Computed values

crystal & symmetry & method & result \\
\hline
Zr4RhPt & Cmmm & r2SCAN meta-GGA & plasma frequency ωp 4.63 eV; √⟨v_F²⟩ 5.19 ×10⁵ m/s; electrical resistivity times electron MFP 12.6 ×10⁻¹⁶ Ω m²; minimum plasma energy ħω_p 4.47 eV; ωp,max 4.77 eV; resistivity scaling figure of merit ρλ for the best axis 11.9 ×10⁻¹⁶ Ω m² \\
Ir2SnSi2 & I4/mmm, No. 139 & r2SCAN meta-GGA & plasma frequency ωp 5.81 eV; √⟨v_F²⟩ 7.81 ×10⁵ m/s; electrical resistivity times electron MFP 12.0 ×10⁻¹⁶ Ω m²; minimum plasma energy ħω_p 3.91 eV; ωp,max 6.55 eV; resistivity scaling figure of merit ρλ for the best axis 9.56 ×10⁻¹⁶ Ω m² \\
Cr4SnGeC2 & P-6m2, No. 187 & r2SCAN meta-GGA & plasma frequency ωp 3.47 eV; √⟨v_F²⟩ 3.52 ×10⁵ m/s; electrical resistivity times electron MFP 16.6 ×10⁻¹⁶ Ω m²; minimum plasma energy ħω_p 1.31 eV; ωp,max 4.15 eV; resistivity scaling figure of merit ρλ for the best axis 11.6 ×10⁻¹⁶ Ω m² \\
Mg3RhPd & Cmcm, No. 63 & r2SCAN meta-GGA & plasma frequency ωp 4.99 eV; √⟨v_F²⟩ 7.99 ×10⁵ m/s; electrical resistivity times electron MFP 17.2 ×10⁻¹⁶ Ω m²; minimum plasma energy ħω_p 4.78 eV; ωp,max 5.27 eV; resistivity scaling figure of merit ρλ for the best axis 16.9 ×10⁻¹⁶ Ω m² \\
Mn3Sn & Pm-3n, No. 223 & r2SCAN meta-GGA & plasma frequency ωp 3.48 eV; √⟨v_F²⟩ 3.49 ×10⁵ m/s; electrical resistivity times electron MFP 16.9 ×10⁻¹⁶ Ω m²; degree of spin polarization of the current 15 % \\
Sr3AgAl4 & Pmmn & r2SCAN meta-GGA & plasma frequency ωp 2.71 eV; √⟨v_F²⟩ 4.25 ×10⁵ m/s; electrical resistivity times electron MFP 35.1 ×10⁻¹⁶ Ω m²; minimum plasma energy ħω_p 0.68 eV; ωp,max 3.59 eV; resistivity scaling figure of merit ρλ for the best axis 24.3 ×10⁻¹⁶ Ω m² \\
Ca2Zn3Ga4Si & P-4m2 & r2SCAN meta-GGA & plasma frequency ωp 4.90 eV; √⟨v_F²⟩ 9.30 ×10⁵ m/s; electrical resistivity times electron MFP 20.5 ×10⁻¹⁶ Ω m²; minimum plasma energy ħω_p 1.54 eV; ωp,max 5.90 eV; resistivity scaling figure of merit ρλ for the best axis 14.4 ×10⁻¹⁶ Ω m² \\
Ta5W4Ir & P4/mmm & r2SCAN meta-GGA & plasma frequency ωp 5.03 eV; √⟨v_F²⟩ 5.57 ×10⁵ m/s; electrical resistivity times electron MFP 12.3 ×10⁻¹⁶ Ω m²; minimum plasma energy ħω_p 4.26 eV; ωp,max 5.37 eV; resistivity scaling figure of merit ρλ for the best axis 10.7 ×10⁻¹⁶ Ω m² \\
Nb5W4Mn & P4/mmm, No. 123 & r2SCAN meta-GGA & plasma frequency ωp 6.05 eV; √⟨v_F²⟩ 6.08 ×10⁵ m/s; electrical resistivity times electron MFP 9.00 ×10⁻¹⁶ Ω m²; minimum plasma energy ħω_p 4.92 eV; ωp,max 6.55 eV; resistivity scaling figure of merit ρλ for the best axis 7.70 ×10⁻¹⁶ Ω m² \\
Rh5Zn6Ga & Immm, No. 71 & r2SCAN meta-GGA & plasma frequency ωp 4.23 eV; √⟨v_F²⟩ 6.37 ×10⁵ m/s; electrical resistivity times electron MFP 19.1 ×10⁻¹⁶ Ω m²; minimum plasma energy ħω_p 3.54 eV; ωp,max 4.93 eV; resistivity scaling figure of merit ρλ for the best axis 15.1 ×10⁻¹⁶ Ω m² \\
La2IrS5 & Pbam, No. 55 & r2SCAN meta-GGA & plasma frequency ωp 1.63 eV; √⟨v_F²⟩ 2.35 ×10⁵ m/s; electrical resistivity times electron MFP 46.7 ×10⁻¹⁶ Ω m²; minimum plasma energy ħω_p 1.27 eV; ωp,max 2.14 eV; resistivity scaling figure of merit ρλ for the best axis 30.4 ×10⁻¹⁶ Ω m² \\
La2Rh4Bi3Sb & P-4m2 & r2SCAN meta-GGA & plasma frequency ωp 3.46 eV; √⟨v_F²⟩ 4.40 ×10⁵ m/s; electrical resistivity times electron MFP 19.2 ×10⁻¹⁶ Ω m²; minimum plasma energy ħω_p 2.43 eV; ωp,max 3.88 eV; resistivity scaling figure of merit ρλ for the best axis 15.8 ×10⁻¹⁶ Ω m² \\
Sc2InAl & P4/mmm, No. 123 & r2SCAN meta-GGA & plasma frequency ωp 3.56 eV; √⟨v_F²⟩ 4.26 ×10⁵ m/s; electrical resistivity times electron MFP 17.9 ×10⁻¹⁶ Ω m²; minimum plasma energy ħω_p 3.51 eV; ωp,max 3.59 eV; resistivity scaling figure of merit ρλ for the best axis 17.6 ×10⁻¹⁶ Ω m² \\
Ca3Ni2 & Cmmm, No. 65 & r2SCAN meta-GGA & plasma frequency ωp 2.67 eV; √⟨v_F²⟩ 3.45 ×10⁵ m/s; electrical resistivity times electron MFP 26.4 ×10⁻¹⁶ Ω m²; minimum plasma energy ħω_p 2.15 eV; ωp,max 3.17 eV; resistivity scaling figure of merit ρλ for the best axis 21.8 ×10⁻¹⁶ Ω m² \\
MgIn4Sn5 & P4/mmm, No. 123 & r2SCAN meta-GGA & plasma frequency ωp 8.75 eV; √⟨v_F²⟩ 12.6 ×10⁵ m/s; electrical resistivity times electron MFP 8.45 ×10⁻¹⁶ Ω m²; minimum plasma energy ħω_p 8.45 eV; ωp,max 9.32 eV; resistivity scaling figure of merit ρλ for the best axis 7.70 ×10⁻¹⁶ Ω m² \\
PbMgOsO6 & P312, No. 149 & r2SCAN meta-GGA & plasma frequency ωp 1.01 eV; √⟨v_F²⟩ 2.76 ×10⁵ m/s; electrical resistivity times electron MFP 142 ×10⁻¹⁶ Ω m²; minimum plasma energy ħω_p 0.99 eV; ωp,max 1.06 eV; resistivity scaling figure of merit ρλ for the best axis 126 ×10⁻¹⁶ Ω m² \\